Calculated properties

Calculations on Si substituting for Ga in LaAuGa2 [R-3m] (1 in 16) with r2SCAN yield a N(E) within ~0.4 eV of E_F of 0.420 states/eV per atom.
With MS2, we obtain for ordered Hf2.5Ti0.5Si2 [P4/m] (remark: doubtful: it includes the strain energy of another functional's geometry) a mixing enthalpy with respect to P4/mbm Hf3Si2 and P4/mbm Ti3Si2 of -0.349 meV/atom.